r2SCAN meta-GGA run on orthorhombic Na4P3 in Cmcm, absolute temperature 300 K finished: median free path (heat carriers) = 6.8 nm, median speed (heat carriers) = 2.6 km/s, median lifetime (heat carriers) = 2.7 ps
r2SCAN+rVV10 run on triclinic C12H12N2O6 in P-1 finished: highest phonon frequency = 3239 cm-1, mean phonon frequency = 1099 cm-1, Debye temperature of the mean phonon frequency = 2108 K, widest phonon gap = 797 cm-1, zero point energy = 204.3 meV/atom, isochoric specific heat at 298 K = 1.06 J/(g K)
HSE06 + SOC run on orthorhombic SnAg2Te2Se in Cmc21 finished: undoped carriers of each sign (300 K) = 2.2e+15 per cm³, undoped carriers of each sign (600 K) = 3.2e+17 per cm³, undoped carriers of each sign (900 K) = 2.6e+18 per cm³
r2SCAN+rVV10 and r2SCAN run on monoclinic ordered Bi2Te1.5Se1.5 in Cm (remark: signs depend on the cell's orientation) finished: piezoelectric strain coefficient (d31) = 1.1 pC/N, piezoelectric strain coefficient (d32) = -3.7 pC/N, piezoelectric strain coefficient (d33) = 3.6 pC/N, piezoelectric strain coefficient (d35) = 7.5 pC/N
r2SCAN meta-GGA run on orthorhombic Y7LaO12 in I212121, absolute temperature 300 K finished: lattice thermal conductivity = 8.7 W/(m K), isotopically pure lattice thermal conductivity = 8.7 W/(m K), lattice thermal conductivity in 100 nm grains = 4.3 W/(m K), lattice thermal diffusivity = 3.9 mm²/s, isochoric heat capacity = 2.21 MJ/(m³ K), heat capacity weighted anharmonic linewidth percent of frequency = 1.5
HSE06 + SOC run on HgZnS2 in Pmn21, holes finished: Seebeck coefficient at 600 K (doping 1e+18 per cm³) = 611 μV/K, Seebeck coefficient at 600 K (doping 1e+19 per cm³) = 413 μV/K, Seebeck coefficient at 600 K (doping 1e+20 per cm³) = 220 μV/K, Seebeck coefficient at 600 K (doping 1e+21 per cm³) = 87 μV/K
r2SCAN+rVV10 and r2SCAN run on monoclinic Ag2TeSeS2 in Cc (remark: signs depend on the cell's orientation) finished: piezoelectric stress coefficient (e11) = -0.28 C/m², piezoelectric stress coefficient (e12) = 0.20 C/m², piezoelectric stress coefficient (e13) = -0.19 C/m², piezoelectric stress coefficient (e15) = 0.38 C/m², piezoelectric stress coefficient (e24) = 0.44 C/m², piezoelectric stress coefficient (e26) = 0.19 C/m²
HSE06 + SOC run on monoclinic TiBaO3 in P21/m, n-type conduction finished: highest power factor over relaxation time (with a coefficient of at least 100 microvolt per K, 300 K) = 3.4 ×10¹⁰ W/(m K² s)
r2SCAN + SOC run on rhombohedral CaSrTeSe in R3m finished: undoped carriers of each sign (900 K) = 8.7e+14 per cm³
r2SCAN meta-GGA run on trigonal ZnCdSeS in P3m1 finished: spontaneous polarisation = 58.5 μC/cm², switching barrier upper bound = 190 meV/atom, polar well depth upper bound = 190 meV/atom, ideal switching field upper bound = 47.2 MV/cm, non-polar reference's energy above the crystal = 190 meV/atom
r2SCAN+rVV10 run on monoclinic CrO2F2 in P21/c finished: percent change of axes for 1 percent of volume (a) = 0.49, percent change of axes for 1 percent of volume (b) = 0.42, percent change of axes for 1 percent of volume (c) = 0.09
r2SCAN+rVV10 run on rhombohedral Sb10Se3 in R-3m finished: percent change of axes for 1 percent of volume (a) = 0.09, percent change of axes for 1 percent of volume (c) = 0.82
HSE06 + SOC run on kesterite-type ZnCu2GeS4, n-type conduction finished: Seebeck coefficient at 900 K (doping 1e+18 per cm³) = -568 μV/K, Seebeck coefficient at 900 K (doping 1e+19 per cm³) = -375 μV/K, Seebeck coefficient at 900 K (doping 1e+20 per cm³) = -209 μV/K, Seebeck coefficient at 900 K (doping 1e+21 per cm³) = -90 μV/K
r2SCAN meta-GGA run on ScTaO4 in Pnc2 finished: mean on site force constant (Sc) = 234 N/m, mean on site force constant (Ta) = 521 N/m, mean on site force constant (O) = 228 N/m
r2SCAN meta-GGA run on hexagonal Ru6ScP4 in P-6m2 finished: resistivity at 300 K (a) = 98 μΩ cm, resistivity at 300 K (c) = 24 μΩ cm
r2SCAN meta-GGA run on hexagonal Ta7BiO19 in P-6c2 finished: rms displacement along one axis at 298 K (Bi) = 0.106 Å, rms displacement along one axis at 298 K (Ta) = 0.068 Å, rms displacement along one axis at 298 K (O) = 0.087 Å
r2SCAN+U run on monoclinic Fe2Rb4O5 in C2/c finished: mean on site force constant (Rb) = 43 N/m, mean on site force constant (Fe) = 338 N/m, mean on site force constant (O) = 155 N/m
r2SCAN+U and HSE06 run on Ba2CoSi2O7 in P-421m finished: electronic permittivity = 2.88, ionic permittivity = 5.35, refractive index = 1.70, birefringence = 0.009, reflectance below the gap = 0.067, electronic polarisability = 16.9 Å³ per formula unit
r2SCAN+U run on monoclinic CrBaF6 in C2/m finished: percent change of axes for 1 percent of volume (a) = 0.28, percent change of axes for 1 percent of volume (b) = 0.39, percent change of axes for 1 percent of volume (c) = 0.32
HSE06 + SOC run on As2SO6 in P21212, electrons finished: Seebeck coefficient at 900 K (doping 1e+18 per cm³) = -812 μV/K, Seebeck coefficient at 900 K (doping 1e+19 per cm³) = -614 μV/K, Seebeck coefficient at 900 K (doping 1e+20 per cm³) = -416 μV/K, Seebeck coefficient at 900 K (doping 1e+21 per cm³) = -225 μV/K
r2SCAN meta-GGA run on BaAl2Ge2O8 in C2/c finished: strongest infrared line = 832 cm-1, strongest infrared line's intensity = 1389 km/mol, total infrared intensity = 7625 km/mol, highest polar longitudinal frequency = 1004 cm-1
r2SCAN meta-GGA run on orthorhombic MgSr2Sb2 in Cmc21 finished: band edge's slope at 300 K (valence edge at a fixed lattice) = 0.14 meV/K, band edge's zero point shift (valence edge at a fixed lattice) = 31 meV, band edge's shift at 300 K (valence edge at a fixed lattice) = 63 meV
r2SCAN+rVV10 run on tetragonal GaCd2AgSe4 in I-42m, absolute temperature 300 K finished: lattice thermal conductivity = 1.6 W/(m K), isotopically pure lattice thermal conductivity = 1.6 W/(m K), lattice thermal conductivity in 100 nm grains = 0.98 W/(m K), lattice thermal diffusivity = 1.0 mm²/s, isochoric heat capacity = 1.50 MJ/(m³ K), heat capacity weighted anharmonic linewidth percent of frequency = 3.8
r2SCAN + SOC run on tetragonal CaO2 in I4/mmm, holes finished: Seebeck coefficient at 300 K (doping 1e+18 per cm³) = 734 μV/K, Seebeck coefficient at 300 K (doping 1e+19 per cm³) = 536 μV/K, Seebeck coefficient at 300 K (doping 1e+20 per cm³) = 338 μV/K, Seebeck coefficient at 300 K (doping 1e+21 per cm³) = 150 μV/K